DFT results

Within hybrid DFT (HSE06), a water interstitial (H2O or 2 OH) in amorphous In-Ga-Zn oxide of atomic ratio In:Ga:Zn = 1:1:2 (remark: a learned potential made the glass; not checked against measurements, and a related check on crystals missed) is found to have a std. dev. over void-side sites of the hydroxyl-pair minus whole-molecule energy of 0.29 eV.